First-principles data

CsCl-type SrCd was studied in GGA-PBEsol, where its ω_log equals 7.5 meV and its λ⟨ω²⟩ equals 29 meV².
Na6O2(O2) (space group C2/m) was studied in r2SCAN+rVV10, where its ΔEf equals -1.27 eV/atom.
Within r2SCAN meta-GGA, Sr2AgAs2H (space group No. 156) is found to have a calculated Kane energy at the minimum direct band gap of 7.14 eV and a calculated optical absorption edge minus bandgap of 0.07 eV.
perite PbBiO2Cl (temperature: 300) was studied in r2SCAN meta-GGA, where its r2SCAN-BTE phonon thermal conductivity at 300 K, maximised over all directions equals 3.72 W m-1 K-1, its r2SCAN-BTE orientationally averaged lattice thermal conductivity at 300 K in the isotopically pure limit equals 2.68 W m-1 K-1, its τ_4ph⁻¹/τ_tot⁻¹ for heat-carrying modes (r2SCAN-BTE, T = 300 K) equals 11 % and its mean free path above which phonons carry half of the heat at 300 K (Boltzmann transport, r²SCAN) equals 12.1 nm.